DFT results

Calculations on CaCuGa [Pnma, #62] with r2SCAN yield an incompressibility of 62 GPa.
Calculations on K2NbF7 [P21/c, #14] with r2SCAN yield a density ρ of 3.25 g cm⁻³, a formation energy with respect to competing phases of -32 meV/atom and a cohesive energy of 4.81 eV atom⁻¹. Experiment gives it a density of 3.21 g/cm³ (monoclinic).